First-principles data

| Compound | Space group | Case | Functional | Result |
|---|---|---|---|---|
| Cs2Cu7Te2Se4 | P4mm | element: Cu, temperature: 600, vacancies: 0 | PET-MAD, by classical dynamics | log10 of Cu's tracer diffusion coefficient (or its upper limit) at 600 K in the perfect crystal, in dynamics under a universal potential -6.30 cm²/s; activation energy of Cu's diffusion in the perfect crystal, in dynamics under a universal potential 0.31 eV |
| Cu8S9Sn2 | P1 | element: Cu, temperature: 600, vacancies: 0 | PET-MAD, by classical dynamics | log10 of Cu's tracer diffusion coefficient (or its upper limit) at 600 K in the perfect crystal, in dynamics under a universal potential -5.80 cm²/s; activation energy of Cu's diffusion in the perfect crystal, in dynamics under a universal potential 0.19 eV |
| Cu2S9Zn8 | P3m1 | element: Cu, temperature: 600, vacancies: 0 | PET-MAD, by classical dynamics | log10 of Cu's tracer diffusion coefficient (or its upper limit) at 600 K in the perfect crystal, in dynamics under a universal potential -5.92 cm²/s; log10 of Cu's ionic conductivity (or its upper limit) at 600 K in the perfect crystal, in dynamics under a universal potential -1.28 S/cm; activation energy of Cu's diffusion in the perfect crystal, in dynamics under a universal potential 0.31 eV |